Computed values

Crystal; Space group; System; Method; Remark; Result
BaPbBiTaO6; #8; -; HSE06 hybrid DFT; doubtful: this method may have relaxed the cell to another structure than the given one; calculated smallest direct gap 4.078 eV
Ga4As3Sb; I-42m; -; SCAN; doubtful: it includes the strain energy of another functional's geometry; energy of formation -0.31 eV/atom
SrMg2Au; #63; -; HSE06 hybrid DFT; -; lowest optical phonon at the zone centre (negative if imaginary) 51.20 cm⁻¹
W5Al; #65; -; r2SCAN meta-GGA; -; "electron-phonon coupling constant λ 1.460; electrons' mean free path at 300 K 2.880 nm"
Ti4Rh3Au5; #12; -; rev-vdW-DF2; doubtful: it includes the strain energy of another functional's geometry; energy of formation -0.44 eV/atom
Pb2AlTaO6; Fm-3m; -; GAM; -; volume 12.6 Å³/atom
Ca2Mg2Au4AlGa; #21; (010)-plane biaxial strain: -4.5%, cell clamped out of plane; rev-vdW-DF2; doubtful; density of states within about 0.2 eV of the Fermi level 0.396 states/eV per atom
Ga7P5As2; R3m; -; PBE0+SOC; -; calculated smallest direct gap 2.500 eV
Sr2Cu3O5; #65; -; HSE06 hybrid DFT; doubtful: it relaxed to a cell whose proportions differ from the given one's by over 8%; energy of formation -1.42 eV/atom
K2Cd2OSe2; #12; biaxially strained by +3% in the (010) plane; HSE06 hybrid DFT; without LO-TO splitting; top optical phonon 543 cm-1
MgHfZn; #107; -; HSE06 hybrid DFT; -; "density of states within about 0.2 eV of the Fermi level 0.508 states/eV per atom; mean Fermi velocity 4.863 10⁵ m/s; shear modulus (Hill average) 44.21 GPa; Young's modulus (Hill average) 110.1 GPa; elastic constant C11 112.5 GPa; elastic constant C12 56.49 GPa"
Mg2AsCl; P4/mmm; -; vdW-DF2; -; bulk modulus 40 GPa
LaTi2CoPd; #107; -; r2SCAN meta-GGA; -; lowest optical phonon at the zone centre (negative if imaginary) 109.1 cm⁻¹
NbRuRhCu; #47; keeping the NbRuNiCu lattice; optB88-vdW; -; "density of states within about 0.2 eV of the Fermi level 0.940 states/eV per atom; mean Fermi velocity 2.750 10⁵ m/s"
ScGa2Al2N5; #160; -; DFT (PBEsol); -; lowest optical phonon at the zone centre (negative if imaginary) 62.62 cm⁻¹
Li2CdSiSe4; #82; -; PET-OMat-S+D3(BJ) (machine-learned potential); -; bulk modulus 39 GPa
LaYLuAlO6; #146; -; DFT (PBEsol); -; "transverse speed of sound in a polycrystal 3.248 km/s; elastic Debye temperature 467.6 K"
Hf3TeSe8; #166; -; HSE06 hybrid DFT; -; mean electron mass 0.47 m_e
GaB2P2Sb; #156; -; BEEF-vdW; -; "transverse speed of sound in a polycrystal 4.178 km/s; elastic Debye temperature 532.8 K"
MgMnCo4Au2N2; #139; -; DFT (PBEsol); -; "transverse speed of sound in a polycrystal 2.846 km/s; elastic Debye temperature 421.5 K"
Ca2SnTe3; #71; -; DFT (PBEsol); doubtful; hole mass (harmonic mean over directions) 0.299 m_e
Pd3Au; #139; at 8 GPa; r²SCAN+SOC; -; volume 14.9 Å³/atom
BaAgZn2; #160; -; DFT (PBEsol); -; "elastic constant C13 20.90 GPa; elastic constant C33 62.52 GPa; elastic constant C44 6.69 GPa; Drude plasma energy (mean over directions) 5.003 eV; Drude plasma energy (in the basal plane) 5.726 eV; Drude plasma energy (along c) 3.084 eV"
BiSb3STe5; #6; -; HISS; -; calculated band gap 0.65 eV
W3Si2; #127; -; r2SCAN meta-GGA; -; energy of formation 0.03 eV/atom
PtSSe; #12; (100)-plane biaxial strain: +2.4%, cell clamped out of plane; rev-vdW-DF2; without LO-TO splitting; top optical phonon 316 cm-1
SrCaF4; #141; -; HSE06 hybrid DFT; -; calculated band gap 9.10 eV
Na2TiTeO6; #146; -; DFT (PBEsol); -; lowest optical phonon at the zone centre (negative if imaginary) 156.0 cm⁻¹
Sn2AsTe; #166; -; DFT-LDA; -; lowest optical phonon at the zone centre (negative if imaginary) 46.95 cm⁻¹
SrMgAl4; #191; -; r2SCAN meta-GGA; -; energy of formation -0.16 eV/atom
MoP2; Cmc21; +2.25% shear strain between [001] and [010]; DFT (PBEsol); -; "density of states within about 0.2 eV of the Fermi level 0.168 states/eV per atom; Drude plasma energy (mean over directions) 2.059 eV; resistivity times mean free path, ρλ (mean over directions) 46.66 10⁻¹⁶ Ω m²; energy relative to the unstrained cell 3.607 meV/atom; shear stress 3.567 GPa"
Mg4Sn3GeP8; #1; -; r2SCAN meta-GGA; -; hole mass (harmonic mean over directions) 0.399 m_e